Calculations on gaseous ScCl2(NiPr2) (name: dichloro(diisopropylamido)scandium) with r²SCAN-D4//ωB97X-D3(BJ) (remark: not checked against measurements) yield a vertical ionization energy of 7.95 eV, an adiabatic ionization energy of 7.53 eV, a vertical electron affinity of 0.28 eV, an adiabatic electron affinity of 0.98 eV and an anion vertical detachment energy of 1.32 eV.